Computed values

Q: What does DSH give for a neutral Ga antisite on the In site (Ga_In) (site 2 of 2) in Al4GaIn3N8 (P-4, no. 81) (32-site supercell)?
A: The calculated maximum bandgap in the neighbourhood of the Fermi energy is 3.438 eV and the calculated energy of the lowest unoccupied state relative to the highest occupied state is 3.438 eV.

Q: What does LDA give for a neutral U monovacancy (V_U) in B1 UAs (32-site supercell)?
A: The density of electronic states g(E) within roughly 0.4 eV on either side of the Fermi level is 2.951 states/eV per atom, the spin polarization ratio near the Fermi energy is 70.30 % and the maximum local spin moment is 1.804 Bohr magnetons.

Q: What does HLE17 give for a neutral Na monovacancy (V_Na) in ilmenite-type MnNaCl3 (30-site supercell)?
A: The total magnetic moment per cell is 29 Bohr magnetons and the maximum local spin moment is 4.630 Bohr magnetons.

Q: What does r2SCAN give for P on the Si site (P_Si) (next to 1 Si and 3 Sn) in ordered Si0.5Ge0.25Sn0.25 (R-3m, no. 166) (1/16 substitution)?
A: The length of lattice vector a is 4.089 Å, the unit cell dimension c is 40.13 Å, the mean dopant–neighbour distance over the 4 closest atoms is 2.518 Å and the ΔV_atom/V_atom is -0.263 %.